| formula | symmetry | case | functional | remark | result |
|---|---|---|---|---|---|
| Ag10Si3S11 | P-1 | Sr on Ag's site, site 2i at 0.39 0.97 0.3 | HSE06 | further charges may be stable | transition level above valence band (+1/0) 1.98 eV; transition level below conduction band (+1/0) 0.03 eV |
| NbCrP | Pnma | (001) surface, ending in Cr over P | r2SCAN | - | outer atoms move out from slab middle (Cr) 0.10 Å |
| LaHPo | P-6m2 | Po vacancy | r2SCAN with HSE06 band edges | further charges may be stable | emission width at 300 K (electron capture at charge +2) 0.27 eV |
| copper zinc indium sulfide (CuZn3InS5) | P1 | self-trapped electron polaron | r2SCAN | no self-trapped carrier was found | trapping energy 0.00 eV |
| Ba4B2ON4 | Cmce | O vacancy | r2SCAN with HSE06 band edges | further charges may be stable | transition level above valence band (+2/+1) 1.84 eV; transition level below conduction band (+2/+1) 2.16 eV; transition level above valence band (+1/0) 3.22 eV; transition level below conduction band (+1/0) 0.78 eV |
| cadmium sulfide (CdS) | P6_3mc | F atom occupying a S lattice site, Wyckoff position 2b at (1/3, 2/3, 0.44), growth conditions that minimize the defect formation energy | r2SCAN+rVV10 with HSE06 band edges | further charges may be stable | formation energy with Fermi level at valence band top (charge +1) -0.59 eV; formation energy with Fermi level at valence band top (charge -1) 3.44 eV |
| barium magnesium phosphide (BaMg2P2) | P-3m1 | La atom occupying a Ba lattice site | r2SCAN+rVV10 with HSE06 band edges | - | transition level above valence band (+1/0) 1.76 eV; transition level below conduction band (+1/0) 0.03 eV |
| calcium bismuth oxide (CaBi2O4) | C2/c | Bi interstitial | r2SCAN with HSE06 band edges | - | unpaired electrons (charge +3) 0.00; unpaired electrons (charge +2) 1; unpaired electrons (charge +1) 0.00; unpaired electrons (charge -1) 0.00; unpaired electrons (charge -3) 0.00 |